Computed values

BaAuIn2Si in I4mm | PBEsol | wavenumber of the lowest-lying optical phonon at the Brillouin zone centre (negative if imaginary) 70.33 cm-1 | phonon-limited in-plane resistivity ρ_ab at 300 K 18.25 μΩ cm | 300 K lattice-scattering resistivity along c 53.63 μΩ cm | dimensionless electron–phonon coupling λ_el-ph 0.381 | mean free path l_e of conduction electrons at 300 K 9.357 nm
C15 TaV2 in Fd-3m, -1% uniaxial strain along [110] | PBEsol | near-Fermi-level density of states (DOS, window half-width ≈ 0.2 eV) 1.474 states/eV per atom | total energy per atom referenced to zero strain 0.335 meV atom⁻¹ | uniaxial normal stress (compression negative) -0.997 GPa
Mg₂WO₅ in Cmcm | PBEsol (remark: doubtful: two programs disagree under PBEsol) | wavenumber of the lowest-lying optical phonon at the Brillouin zone centre (negative if imaginary) 20.97 cm-1
ordered Sc₀.₂₅In₀.₂₅Al₀.₅N in P4̄m2, ε_biax = +1.6% in the (001) plane | vdW-DF-cx | total energy per atom referenced to zero strain 2.992 meV atom⁻¹ | average in-plane stress (σ_xx + σ_yy)/2 (tensile > 0) 2.276 GPa
BaGa₂ in Fd3̄m | PBEsol | directionally averaged bare plasma frequency 5.364 eV | orientationally averaged ρλ figure of merit 12.43 10⁻¹⁶ Ω m² | ν_VRH 0.204 | longitudinal wave speed c_L in a polycrystal 3.740 km/s | speed of sound (shear waves, polycrystal) 2.281 km/s | elastic Debye temperature θ_D 261.0 K
Cu₂Si in Immm | r²SCAN | length of lattice vector a 2.725 Å | b 3.553 Å | unit-cell parameter c 7.412 Å | ρ 7.179 g/cm^3 | mean nearest-neighbour (NN) spacing 2.468 Å
HgI₂Cl in P1 | rVV10 | mean atomic volume 36.2 Å³/atom
Mg₂Y₃Sn in P3̄m1 | PET-OMAD-S (machine-learned potential) | elastic stiffness coefficient c44 22.02 GPa | ν_VRH 0.287 | longitudinal wave speed c_L in a polycrystal 4.158 km/s | speed of sound (shear waves, polycrystal) 2.272 km/s | elastic Debye temperature θ_D 255.6 K